Formula	Symmetry	Theory	Calculated VBM–CBM gap [eV]
Sn2Te3	C2/m	HSEsol	0.00